DFT-LDA predicts that Cs4TlCl5 [I4] has a lowest optical-branch frequency at the BZ center (negative for an imaginary mode) of 33.58 1/cm.